DFT (PBEsol) run on Nb2Cu5Al (Pmmm, #47) finished: formation energy from the elements = 0.15 eV/atom
MS2 run on In3AlN3As (P3m1, #156) finished: near-Fermi-level density of states (DOS, window half-width ≈ 0.2 eV) = 0.153 states/eV per atom
r2SCAN meta-GGA run on Pd8Ni3Pt (P1, #1), under uniaxial strain of -0.8% in the [100] direction finished: near-Fermi-level density of states (DOS, window half-width ≈ 0.4 eV) = 0.960 states/eV per atom, spin polarisation in the vicinity of the Fermi level = -44.29 %, maximum local spin moment = 1.202 μB, strain energy = 0.414 meV atom⁻¹, σ_uniaxial (tensile > 0) = -1.158 GPa
BEEF-vdW run on Zr2HgAl (P4/mmm, #123) finished: volume per atom = 20.6 Å³ per atom
r2SCAN+D3(BJ) run on La2Bi2O4I3Br (I4mm, #107) finished: volume per atom = 24.8 Å³ per atom
GAM run on RbIn2GaI4 (P2/m, #10) finished: calculated band gap = 2.07 eV
DFT (PBEsol) run on Cd2ScPd3 (P4/mmm, #123) finished: formation energy from the elements = -0.61 eV/atom
PBEsol+DMFT run on RuCoAl2 (P4/mmm, #123) finished: largest long-lived d-shell local moment in the paramagnetic state = 0.155 μB, largest instantaneous d-shell moment m_inst = 1.355 μB, quasiparticle mass renormalisation = 1.321
HSE06 hybrid DFT run on CaO2 (I4/mmm, #139) finished: a-axis lattice constant = 3.279 angstrom, c-axis lattice parameter = 6.848 angstrom, ρ = 3.251 g/cm^3, mean nearest-neighbour (NN) spacing = 1.801 angstrom, min. Ca–1NN distance = 2.434 angstrom, maximum first-shell bond length around calcium = 2.682 angstrom [experimental value: a = 3.54, c = 5.91 Å (C11), density = 3.23 g/cm³]
GLLB-SC run on AgGaS2 (P3m1, #156), uniaxially strained by +3% along [11-20], zero transverse strain (remark: doubtful: the cells may differ in a second way, such as a distortion that only some of them made, so their differences needn't come from the stated change) finished: effective mass of electrons = 0.47 m_0
r2SCAN meta-GGA run on Co5Pd4Ni (P3m1), -2% uniaxial strain along [1-100] finished: total magnetic moment per atom = 1.16 Bohr magnetons per atom
MS1 run on TiMo2Se2Te4 (P3m1, #156) (remark: doubtful: it includes the strain energy of another functional's geometry) finished: formation energy from the elements = -0.54 eV/atom
DFT (PBEsol) run on WMoO6, sheet, +1% biaxial strain in its plane (remark: doubtful) finished: electron affinity χ = 7.57 eV
r2SCAN+SOC run on NbO2 (I41/amd, #141) finished: near-Fermi-level density of states (DOS, window half-width ≈ 0.2 eV) = 0.240 states/eV per atom, energy relative to the I41/a phase = 67.70 meV atom⁻¹
HSE06 hybrid DFT run on Mg3PN3 (P63/mmc, #194) finished: calculated band gap = 0.00 eV
DFT-LDA run on Hf2VAl (P4/mmm, #123) finished: total magnetic moment per atom = 0.11 Bohr magnetons per atom